First-principles data

| Formula | Space group | System | Method | Remark | Result |
|---|---|---|---|---|---|
| baddeleyite (ZrO$_2$) | - | defect pair of La incorporated on the Zr sublattice and C incorporated on the O sublattice, charge 0, spin 1/2, on the O site with 4 Zr at a mean 2.21 Å, about C1 symmetry, nucleus: C with 1 O at 1.39 Å, 3 Zr at 2.15 to 2.54 Å and 1 La at 2.57 Å, part of the defect and with the most spin | PBEsol on HSE06 geometries | - | isotropic ¹³C hyperfine coupling a 27.1 MHz; axial ¹³C hyperfine coupling b (A∥ = a + 2b) 47.2 MHz; net spin on the atom (in its Voronoi cell) 0.525 electrons |
| Al vacancy near the interface of Si$_3$N$_4$ on the polar faces of Al$_{0.25}$Ga$_{0.75}$N | - | 3.9 Å into the Al0.25Ga0.75N from interface 2, the N face, (000-1), of Al0.25Ga0.75N against Si3N4, at a site bonded to 4 N | HSE06 hybrid DFT | one site in one model; the defect moves or rebonds away from this site; this method missed its lab check | isotropic N-14 hyperfine coupling of the atom with the most spin (charge state +2) 53.2 MHz |
| reaction Ru(tmm)(CO)3* → Ru(CH2C(CH)CH2)(CO)3* + H* on Al-terminated RuAl(100) precovered with 5.0 C2H5 per nm² | - | 1.61 nm² cell, tmm: trimethylenemethane | harmonic transition-state theory on optB88-vdW//rev-vdW-DF2 | the same calculation in rev-vdW-DF2 missed its lab check on clean surfaces' barriers; may be too fast, as any rise to the separated fragments isn't counted | log10 of the forward rate constant in s⁻¹ (200 °C) -12.6; log10 of the forward rate constant in s⁻¹ (300 °C) -8.4; log10 of the forward rate constant in s⁻¹ (400 °C) -5.4; log10 of the reaction probability per collision from the gas (300 °C, if the layer doesn't block it) -21.2 |
| amorphous In-Ga oxide (In:Ga = 1:5) | - | Ga atom (bonded to 4 O; 3.60 Å from the defect) at an O vacancy holding one H (charge +1; as H on metal; the missing O was bonded to 1 In and 2 Ga; nearest metals Ga at 1.6 Å, Ga at 2.0 Å, In at 2.5 Å, Ga at 3.3 Å and Ga at 3.6 Å) | r2SCAN meta-GGA | not checked against measurements; a learned potential made the glass; without the cell's charged background, about 0.2 eV higher per unit of positive charge; with the core hole its sign may differ | initial-state Ga 1s binding-energy shift (relative to its element's mean in the defect-free film) 0.11 eV; initial-state Ga 1s binding-energy shift (relative to the same atom without the defect) 0.15 eV |
| (101) face of alpha-cristobalite SiO$_2$ carrying 4.9 hydroxyls per square nanometre as single silanols | - | Cl atom (in Cl2H2O2V; bonded to V) of the adsorbed product of the step O-VOCl2* + H2O → O-VCl2(OH)2* (earlier: VOCl3 binds at O-H and loses Cl as HCl), coverage 0.61 per nm² | r2SCAN+rVV10 | the product may have lower forms | bond length Cl-V 2.13 Å; height above the adsorbate-free surface's top heavy atom 3.1 Å |
| WSi2 | I4/mmm | 0.2 at.% excess Si | RPBE + dilute-defect thermodynamics | the same calculation in r2SCAN missed its lab check on diffusion in compounds; may not be converged with the cell's size | effective activation energy at 300 °C of diffusion by the Si vacancy, formation plus migration (along c) 3.70 eV; effective activation energy at 300 °C of diffusion by the W vacancy, formation plus migration (along c) 7.08 eV; effective activation energy at 300 °C of diffusion by the Si interstitial, formation plus migration (along c) 6.87 eV |
| reaction Rh(CO)$_2$* → Rh(CO)* + CO* on Al/Rh-terminated RhAl(110) precovered with 5.9 Al(CH$_3$) per nm² | - | 1.01 nm² cell | rev-vdW-DF2 | this method puts whole depositions too far uphill; the layer rearranges into a higher form than its reference, and a lower one may exist | reaction energy (each species adsorbed separately) -0.69 eV |
| S diffusion along the Σ7 (321)[-111] symmetric tilt grain boundary in fcc Cu | - | - | RPBE | the same calculation in r2SCAN missed its lab check | segregation energy from its most stable site in bulk Cu (negative if bound) -0.91 eV |